First-principles data

Within MACE-MPA-0 (machine-learned potential), Zr$_{6}$ScGa$_{2}$C$_{3}$ (C2/m, #12) (remark: without LO-TO splitting) is found to have a highest-frequency Γ mode without LO–TO splitting of 532 1/cm.
Ba2SrCaSe4 (P2/m) was studied in MN15-L, where its theoretical band-gap energy equals 2.17 eV.